Rb2Hg3Se4 (space group Ibam); r²SCAN and r²SCAN+rVV10; highest polar LO phonon frequency: 246 cm^-1
orthorhombic SnSiP3 (space group Pnma); HSE06+SOC; undoped conductivity σ divided by scattering time τ at room temperature: 210 ×10¹⁸ per Ω m s; undoped conductivity σ divided by scattering time τ at 600 K: 210 ×10¹⁸ per Ω m s; undoped conductivity σ divided by scattering time τ at 900 K: 210 ×10¹⁸ per Ω m s
hexagonal Sn6Mn6Ho (space group P6/mmm); r²SCAN; average vibrational frequency of the holmium atoms: 89 cm^-1; average vibrational frequency of the manganese atoms: 169 cm^-1; average vibrational frequency of the tin atoms: 113 cm^-1
orthorhombic GaCr2V (space group Ama2), at 300 kelvin; r²SCAN (remark: metallic, and in good metals electrons carry most of the heat; the lattice part leaves out scattering by electrons, so may be too high); κL: 17 W/(m·K); lattice contribution to thermal conductivity in the isotopically pure limit: 19 W/(m·K); lattice contribution to the thermal conductivity with 100 nm grains: 13 W/(m·K); thermal diffusivity of the lattice: 6.4 mm²/s; volumetric heat capacity at constant volume: 2.73 MJ/(m³ K); specific-heat-weighted anharmonic phonon linewidth in percent of frequency: 0.27